HfNb₃CN₃ (Amm2, orthorhombic) | PBE | density of states within about 0.2 eV of the Fermi level 0.302 states/eV per atom
MoTaS4, sheet, on the lattice of MoReS4 | PBE | density of states within about 0.2 eV of the Fermi level 0.527 states/eV per atom
LaYTe₆, isolated sheet, isotropic in-plane strain of +3% | rSCAN (remark: doubtful) | density of states within about 0.2 eV of the Fermi level 0.263 states/eV per atom
ordered Hf₀.₅Zr₀.₅N (P4/mmm, tetragonal), +3% (001) biaxial strain, out-of-plane dimension fixed | PBE | density of states within about 0.2 eV of the Fermi level 0.334 states/eV per atom | mean Fermi velocity 9.658 10⁵ m/s | energy relative to the unstrained cell 40.23 meV/atom | mean in-plane stress, positive in tension 16.54 GPa
Rh₂Cu (I4/mcm, tetragonal), +1% equibiaxial strain in (100) | PBE | density of states within about 0.2 eV of the Fermi level 1.380 states/eV per atom | spin polarisation near the Fermi level -15.76 % | largest spin moment on one atom 0.859 μB | energy relative to the unstrained cell 0.588 meV/atom | mean in-plane stress, positive in tension 0.560 GPa
B11 ZrAg (P4/nmm) | r²SCAN+SOC | density of states within about 0.2 eV of the Fermi level 0.539 states/eV per atom | mean Fermi velocity 5.053 10⁵ m/s
B2 CoFe | WC | density of states within about 0.2 eV of the Fermi level 0.760 states/eV per atom | mean Fermi velocity 3.743 10⁵ m/s | spin polarisation near the Fermi level -58.81 % | largest spin moment on one atom 2.724 μB; vs experiment: ordered moment = 3 μB (B2, for Fe, ordered alloy, approximate value, polarised neutron diffraction)
Na₂Al₂SiAs (P4mm, tetragonal) | revPBE (remark: doubtful) | density of states within about 0.2 eV of the Fermi level 0.284 states/eV per atom
Pt₃PdSi₄ (Pm, monoclinic), under uniaxial strain of +0.75% in the [100] direction | PBE | density of states within about 0.2 eV of the Fermi level 0.237 states/eV per atom
ordered W₀.₂Mo₀.₈ (I4/m, tetragonal) | PBE | density of states within about 0.2 eV of the Fermi level 0.564 states/eV per atom
TiSSe (P3m1, trigonal) | LDA | density of states within about 0.2 eV of the Fermi level 0.273 states/eV per atom | mean Fermi velocity 3.702 10⁵ m/s
Cr₃Se₄ (C2/m, monoclinic) | PBEsol | density of states within about 0.2 eV of the Fermi level 0.406 states/eV per atom | spin polarisation near the Fermi level 17.67 % | largest spin moment on one atom 3.118 μB; vs experiment: ordered moment = 4 μB (for Cr, 4.2 K, Cr I site)